Computed values

RPBE//rev-vdW-DF2 run on Si2Cl6* → SiCl2SiCl3* + Cl* elementary reaction on Si-terminated IrSi ((011) facet, axes b < a < c) with an Si precoverage of 7.6 per nm², cell cross-section 1.57 nm^2 finished: energy of the transition state relative to the gas-phase reactant = 1.12 eV